Simulation summary

[DFT-HSE06] missing As atom near the Al₂O₃/In₀.₅Ga₀.₅As(001) interface, As-terminated on the In₀.₅Ga₀.₅As side, 3.8 Å into the In0.5Ga0.5As from interface 1, the upper As-terminated (001) face of In0.5Ga0.5As against Al2O3, at a site bonded to 2 Ga + 2 In (remark: one site in one model; one charge is only metastable; includes a wider rearrangement of the stack; not converged with the cell's size; this method missed its lab check): thermodynamic charge transition level ε(-1/-2) referenced to the In₀.₅Ga₀.₅As valence band maximum = 0.78 eV, (-1/-2) charge transition level below the CBM of In₀.₅Ga₀.₅As = -0.26 eV, thermodynamic charge-state transition energy (-1/-2) measured from the valence band top of amorphous Al₂O₃ = 4.85 eV, trap depth below the conduction band of amorphous Al₂O₃, -1/-2 transition = 0.59 eV